Simulation summary

the H adatom on Cp-covered Ru(0001) (1.9 Cp nm⁻²) (in-plane cell area 1.59 nm²) was studied in rev-vdW-DF2 (remark: this method missed its lab check on clean surfaces), where its formation energy relative to H2(g) equals -0.59 eV.
Pt on Al's site in B2 RuAl (space group Pm-3m) was studied in PBEsol (remark: not checked against measurements), where its isotropic elastic dipole (positive for lattice expansion) equals 4.4 eV.
Within ωB97X-D3(BJ), gaseous GaMe3(OH2) (name: aquatrimethylgallium) is found to have a Hirshfeld charge q(Ga) of 0.42 e, a min. Hirshfeld charge per Me ligand of -0.21 e, a most positive methyl ligand charge (Hirshfeld) of -0.20 e and a Hirshfeld charge on the aqua ligand of 0.20 e.
the gas-phase dissociative electron attachment e⁻ + SeH(NCO) → Se(NCO) + H⁻ was studied in PBE0-D3(BJ)//ωB97X-D3(BJ) (remark: not checked against measurements), where its thermochemical threshold at 0 K equals 2.32 eV.
Within LAK on r2SCAN geometries, an O atom (neighbours Ga at 1.87 Å (which has 3 O), Zn at 1.91 Å (4 O), Zn at 1.98 Å (4 O), In at 2.44 Å (6 O); 3.86 Å from the defect) at an O vacancy (charge +1; the missing O was bonded to 1 In and 2 Ga; nearest metals In at 2.1 Å, Ga at 2.2 Å, Ga at 2.4 Å, Ga at 3.2 Å and In at 3.8 Å) in amorphous In-Ga-Zn-O (In:Ga:Zn = 3:2:1) (remark: not checked against measurements; a learned potential made the glass; this form is never the stable one in HSE06) is found to have an isotropic ¹⁷O hyperfine constant a_iso of -40.7 MHz, a smallest-magnitude principal component of the oxygen-17 hyperfine interaction of -31.5 MHz, an intermediate-magnitude principal value of the ¹⁷O hyperfine tensor of -31.9 MHz and a largest-magnitude principal component of the oxygen-17 hyperfine interaction of -58.7 MHz.
Substitutional P on the Hf site in monoclinic HfO2 (charge +1, atom: Hf with 6 O at 1.97 to 2.24 Å, 4.0 Å from the defect) was studied in HSE06 ΔSCF on r2SCAN geometries (remark: such values missed their lab check, which had only other elements; the frozen core may make Hf's shifts 10 to 20% too large), where its Hf 4f core-level shift (CLS) referenced to the ideal bulk crystal equals 0.21 eV.
Within r2SCAN-D4//ωB97X-D3(BJ), gas-phase CO⁺ formation via e⁻ + Mo(C2H4)(CO)4 → Mo(C2H4)(CO)3 + CO⁺ + 2e⁻ (remark: not checked against measurements) is found to have a thermochemical threshold at 0 K of 15.56 eV.
phosphorus replacing one host atom in the outermost plane of the rhodium (111) surface was studied in BEEF-vdW on rescaled rev-vdW-DF2 geometries (remark: the same calculation in rev-vdW-DF2 missed its lab check on pure metals), where its substitution energy of P for Rh (P referenced to gas-phase PH3 minus 3/2 H2, Rh to solid Rh) equals -1.46 eV and its E_seg (vs. equivalent site 4.3 Å deep, negative when this site is preferred) equals -1.24 eV.
the reaction Ta(NH2)F5* → Ta(NH)F5* + H* on N-terminated ε-TaN(10-11) was studied in r2SCAN+rVV10//rev-vdW-DF2 (remark: this method puts whole depositions too far uphill; a bond is so stretched that an adsorbate may be little more than its pieces), where its energy of reaction with all species adsorbed separately equals -1.33 eV.
An O atom (bonded to 1 In, 1 Ga and 1 Zn; 2.13 Å from the defect) at interstitial H (charge +1; as a hydroxyl; nearest metals Ga at 2.4 Å, Ga at 2.6 Å, Zn at 2.6 Å, Zn at 2.9 Å and Ga at 3.0 Å) in amorphous InGaZnO4 of low density (5.53 g/cm³) was studied in HSE06 on r2SCAN geometries (remark: such values missed their lab check; a learned potential made the glass; the sign means little, as η is near 1), where its ¹⁷O quadrupole coupling C_Q (eQV_zz/h) equals 2.12 MHz.
vacant O site in amorphous In–Zn oxide (In:Zn = 5:1) (Fermi level at the conduction band edge, relative to ½O2) was studied in HISS (remark: a learned potential made the glass; not checked against measurements), where its site-to-site standard deviation of the formation energy in charge state +2 equals 0.73 eV.
Zn2Ca (space group P6_3/mmc) (r2SCAN lattice parameters and atomic positions) was studied in PBEsol + Boltzmann transport with a constant mean free path (remark: the same calculation in r2SCAN missed its lab check), where its weak-field ordinary Hall coefficient at 295 K with the magnetic field along the a axis equals 3.02 ×10⁻¹⁰ m³/C, its ordinary weak-field Hall coefficient at 295 K with the field along the c axis (negative for electron-like carriers) equals 0.851 ×10⁻¹⁰ m³/C and its ordinary RH at 295 K (low-field limit, directional average, negative if electron-like) equals 2.30 ×10⁻¹⁰ m³/C.
Within HSE06, a P interstitial defect in AlAs (remark: a lower state may be missing; the guest may have taken a host atom's site; this method missed its lab check) is found to have a transition level (1+/1-) above Ev of 0.99 eV and a transition level (1+/1-) below Ec of 1.10 eV.
the aqueous cleavage of the Ge-Si bond of GeH(SiH3)(OH)-SiH3 (a cluster model of SiGe) by HF (3 further explicit waters, etchant at 1 mol/L, an alternative to the lowest path found, direct path with no adduct) was studied in PBE0-D3(BJ)/SMD//B3LYP-D4 (remark: this method missed its lab check; ωB97M-V's barriers for Ge and SiGe are far above those from measured etch rates), where its ΔG‡ at 25 °C (maximum rise in G from the reactants or any prior minimum) equals 160.5 kJ mol⁻¹.
Within CCSD(T)//ωB97X-D3(BJ), the gas-phase dissociative ionization e⁻ + NiOCl → NiCl + O⁺ + 2 e⁻ (remark: not checked against measurements; some of this molecule's thresholds have a large triples correction) is found to have a thermochemical threshold at 0 K of 17.33 eV.
Within transition-state theory on ωB97M-V//r2SCAN+rVV10, the reaction Ru(tmm)(CO)3 → Ru(tmm)(CO)2* + CO (Ru(tmm)(CO)3 = tricarbonyl(trimethylenemethane)ruthenium) at a full inhibitor layer of butanoic acid (bound by nPrCOOH + OH* → C4H7O2* + H2O; 0.7 per nm²) on methylated a-SiO2 (SiOCH model) with 2.8 Si-CH3 and 1.4 OH per nm² (lateral cell area 1.45 nm², under 10 Pa of gas) (remark: not checked against measurements; an unconfirmed saddle; one patch of a glass that a learned potential made; the slab may have a lower form; with estimated vibrations) is found to have a log10 of net reaction events per site per second at 150 °C, disregarding competing reactions of -13.0, a log10 of net reaction events per site per second at 250 °C, disregarding competing reactions of -10.6 and a log10 of net reaction events per site per second at 350 °C, disregarding competing reactions of -9.0.
Within PBEsol on HSE06 geometries, interstitial H (charge +1; 1.3 Å into the amorphous SiO2 from the interface; nearest its centre are H at 0.0 Å, O at 1.0 Å and O at 1.9 Å) in a stack of SiO2 on strained Si0.75Ge0.25(110) lattice-matched in plane to Si (remark: atoms' shifts narrowly missed their lab check; one small model of the interface) is found to have a defect-induced O 1s BE shift in the initial-state approximation (one atom, 3.5 Å from the defect center) of 0.43 eV, a defect-induced initial-state O 1s binding-energy shift for one atom 3.6 Å from the defect center (lower-valued of 2 site types at that distance) of 0.39 eV, an initial-state O 1s BE shift due to the defect for the atom with the higher of 2 distinct values 3.6 Å from its center of 0.46 eV and a defect-induced Si 2p BE shift in the initial-state approximation (one atom, 3.8 Å from the defect center) of 0.35 eV.
Within LAK on r2SCAN geometries, an O atom (bonded to 2 In and 1 Ga; 2.54 Å from the defect) at interstitial H (charge -1; as H on metal; nearest metals In at 1.8 Å, In at 2.1 Å, Ga at 3.3 Å, Zn at 3.4 Å and In at 3.6 Å) in amorphous In-Ga-Zn-O (In:Ga:Zn = 2:2:1) (remark: such values missed their lab check; a learned potential made the glass; usually not the lowest form at this charge) is found to have a ¹⁷O quadrupole coupling C_Q (eQV_zz/h) of 4.99 MHz.
the gas-phase dissociation WCl5(PMe3) → WCl5 + PMe3 was studied in B2GP-PLYP-D3(BJ)//ωB97X-D3(BJ) (remark: not checked against measurements), where its energy required to break the bond at T = 0 K equals 1.74 eV.
An O atom (bonded to 1 Ga and 2 Zn; 3.18 Å from the defect) at an O vacancy holding one H (charge -1; as H on metal; the missing O was bonded to 3 Ga; nearest metals Ga at 1.4 Å, In at 2.1 Å, Zn at 2.4 Å, Ga at 3.3 Å and Ga at 3.4 Å) in amorphous In-Ga-Zn-O (In:Ga:Zn = 1:3:2) was studied in r2SCAN (remark: not checked against measurements; a learned potential made the glass; metals trap two of the electrons, and in HSE06 such forms are almost never as stable as charge +1; without the cell's charged background, about 0.2 eV higher per unit of positive charge; with the core hole its sign may differ), where its ΔEB(O 1s, initial state) with respect to the pristine-film O average equals -0.09 eV and its initial-state O 1s core-level shift (CLS) from the same atom's binding energy in the pristine structure equals 0.14 eV.
Within r2SCAN, alpha-Cr2Ti (remark: not checked against measurements) is found to have a contribution of open sheets to the total Fermi surface area of 64 % and a fraction of the total Fermi surface area in closed hole pockets of 35 %.
one Co atom adsorbed on 2% biaxially tensile-strained free-standing pristine monolayer h-BN was studied in rev-vdW-DF2 on r2SCAN+rVV10 geometries (remark: not checked against measurements; assumes that the spin changes freely), where its ΔE‡ for passage through the sheet, relative to the landing site equals 4.55 eV.
An O atom (bonded to 1 In, 1 Ga and 1 Zn; to 1 In, 1 Ga and 2 Zn without the defect; 2.90 Å from the defect) at interstitial H (charge -1; as a hydroxyl; nearest metals Zn at 2.3 Å, Zn at 2.3 Å, Zn at 2.5 Å, In at 2.6 Å and Ga at 2.7 Å) in amorphous In-Ga-Zn-O (In:Ga:Zn = 5:1:6) was studied in LAK on r2SCAN geometries (remark: such values missed their lab check; a learned potential made the glass; it may ionize in a larger cell; metals trap two of the electrons, and in HSE06 such forms are almost never as stable as charge +1; includes a lasting rearrangement of the glass), where its ¹⁷O quadrupole coupling C_Q (eQV_zz/h) equals 4.76 MHz.
The etch step (*Si)SiH3 + HF(g) → *SiH + SiH3F(g) (HF breaking the last Si-Si back bond) on Si(111) with one H on each top Si atom (surface area of 1.15 nm² per cell) was studied in transition-state theory on r2SCAN+rVV10 (remark: this method missed its lab check on barriers), where its log10 r (r in s⁻¹ per free site) from the gas phase at 1 Torr, 25 °C equals -17.9, its log10 r (r in s⁻¹ per free site) from the gas phase at 1 Torr, 250 °C equals -9.1, its log10 r (r in s⁻¹ per free site) from the gas phase at 1 Torr, 600 °C equals -4.3 and its log10 of the rate coefficient in s⁻¹ for crossing the activation barrier from the adsorbed state, 25 °C equals -11.3.
the MoO(NH3)Cl2(ad) → MoO(HCl)(NH2)Cl(ad) step on the Mo/N termination of β-Mo2N(001) was studied in harmonic transition-state theory on r2SCAN+rVV10//rev-vdW-DF2 (remark: the same calculation in rev-vdW-DF2 missed its lab check on barriers; may include the slab's own magnetism; only an estimate, as no saddle converged), where its log10 k_fwd (s⁻¹) at 200 °C equals -7.3, its log10 k_fwd (s⁻¹) at 300 °C equals -3.8, its log10 k_fwd (s⁻¹) at 400 °C equals -1.3 and its common logarithm of the rate constant of the back reaction in s⁻¹ at 300 °C equals 8.9.
Within r2SCAN, a free-standing 0.44 nm diameter [100] nanowire of NbAs (space group I41md) (3 atoms per repeat, as NbAs2) (remark: this method missed its lab check on elements' work functions; magnetic here, unlike the bulk, perhaps spuriously) is found to have a work function of 4.35 eV.
the gas-phase dissociative ionization e⁻ + GeH(OMe)3 → GeH(OMe)2 + OCH3⁺ (rearranged) + 2 e⁻ was studied in r2SCAN-D4//ωB97X-D3(BJ) (remark: not checked against measurements), where its thermochemical threshold at 0 K equals 11.01 eV.
Within ωB97X-D3(BJ), gaseous FeI(CO)⁺ (quintet, cation of: carbonyliodoiron) is found to have a vibrational zero-point energy of 0.216 eV.
The removal of one surface atom as MoF4(g) on F/Mo(110) with 7.2 F atoms nm⁻² adsorbed on the originally clean surface (surface area of 0.84 nm² per cell) was studied in r2SCAN+rVV10 (remark: not checked against measurements; an upper bound), where its E_removal (easiest site found, any ligands from the surface) equals 7.93 eV.
Within HSE06, interstitial oxygen in amorphous indium gallium oxide (In:Ga = 2:1) (where the defect of charge 0 is a peroxide species, first O coordinated to Ga at 1.88 Å and In at 2.39 Å, second to Ga at 1.90 Å and In at 2.23 Å, EF at the bottom of the conduction band, with respect to 1/2 O2) (remark: a learned potential made the glass; not checked against measurements, and a related check on crystals missed; one site in one model) is found to have an energy required to form the defect in charge state 0 of 0.87 eV and an energy required to form the defect in charge state -2 of -0.63 eV.
The reaction O-H* + HfCl4 → O-HfCl3* + HCl at a full inhibitor layer of (dimethylamino)trimethylsilane (bound by SiMe3(NMe2) + H* → SiC3H9* + C2H7N; 2.7 per nm²), less one molecule per cell, on amorphous MoO3 with 4.1 OH/nm² (model of the native oxide on Mo) (A = 1.46 nm² per cell) was studied in rev-vdW-DF2//r2SCAN+rVV10 (remark: not checked against measurements; a surface atom is drawn up, over an unknown barrier; an unconfirmed saddle; one patch of a glass that a learned potential made), where its saddle-point energy relative to the isolated reactants equals -0.38 eV, its Ea from the adsorbed state equals 0.59 eV and its transition-state energy difference between the inhibited and uninhibited surfaces (inhibited − uninhibited, each at its best site) equals 0.11 eV.
oxygen vacancy in amorphous In–Ga–Zn–O (In:Ga:Zn = 2:3:1) (174-atom supercell, sample 1) was studied in DD-PBE0 + transition-state theory with r2SCAN prefactors (remark: a learned potential made the glass; not checked against measurements), where its log10 of the defect diffusion coefficient in cm²/s at 100 °C, with the Fermi level at the CBM and trapping at charge 0 equals -28.7, its log10 of the defect diffusion coefficient in cm²/s at 200 °C, with the Fermi level at the CBM and trapping at charge 0 equals -22.8, its log10 of the defect diffusion coefficient in cm²/s at 300 °C, with the Fermi level at the CBM and trapping at charge 0 equals -18.9 and its log10 of the defect diffusion coefficient in cm²/s at 400 °C, with the Fermi level at the CBM and trapping at charge 0 equals -16.2.